At the r2SCAN+rVV10 level, Ag₂PbNpCl₈ in P1̄ shows a sizes of spin moments (with spin-orbit coupling, Np) of 2.72 μB and a net spin moment (with spin-orbit coupling) of 2.87 μB per formula unit.
At the r2SCAN+rVV10 level, BaAm2S4 in Pnma shows an energy of formation of -2.2 eV per atom.
At the r²SCAN level, HfScLiO$_{4}$ in Imma, orthorhombic shows a cohesive energy with spin-orbit coupling of 6.69 eV/atom.
At the r2SCAN+rVV10 shifted to the HSE06 gap level, TlAtBr$_{2}$ in R$\bar{3}$m, rhombohedral shows a computed onset above band gap of 0.42 eV, an onset of direct absorption at 10 per μm of 3.10 eV, a direct absorption at 589 nm of 0.00 per μm and an efficiency of an ideal solar cell 0.5 μm thick by direct absorption of 8.8 %.
According to r²SCAN, Li2AgScF6 in R3 has a mean Bader basin volume (Li) of 3.1 Å³, a mean Bader basin volume (Ag) of 18.5 Å³, a mean Bader basin volume (Sc) of 8.4 Å³ and a mean Bader basin volume (F) of 14.2 Å³.
At the r²SCAN level, Zn$_{2}$Au$_{2}$Mg$_{2}$Ca in R$\bar{3}$m, rhombohedral shows a wavelength (dip in reflectance) of 460 nm and a reflectance (dip in reflectance) of 47 %.
According to r²SCAN, ZnCuPtMg in F$\bar{4}$3m, cubic has an absorption of a small sphere in water (400 to 700 nm) of 30 μm²/μm³ and an absorption of a small sphere in water (700 to 1350 nm) of 1.2 μm²/μm³.
According to r2SCAN+rVV10, BiSbCl$_{6}$ in P1, triclinic has a hole mass (at 15° from a) of 1.0 m_e, a hole mass (at 14° from [01−1]) of 1.6 m_e and a hole mass (at 19° from the normal to the ac plane) of 5.3 m_e.
According to r²SCAN, OsK$_{3}$N$_{3}$ in Cmcm, orthorhombic has a volume of 22 Å³ per atom.
According to HSE, SbOF in Pnma has a computed least direct gap of 4.07 eV, a computed band gap with spin-orbit coupling of 4.01 eV and a computed least direct gap with spin-orbit coupling of 4.01 eV.
At the HSE level, GeN2Br2 in C2/m shows a computed least direct gap of 3.59 eV and a computed band gap with spin-orbit coupling of 3.13 eV.
According to r²SCAN, ZnAuPtZr in F$\bar{4}$3m, cubic has a unscreened plasma energy of free electrons of 5.89 eV, a lowest plasmon of 13.05 eV, a plasmonic quality −ε1/ε2 at 633 nm of 0.20, a sunlight absorbed by an opaque piece of 37 %, a daylight through a 10 nm film of 41 % and a mean interband ε2 from 800 to 2500 nm of 36.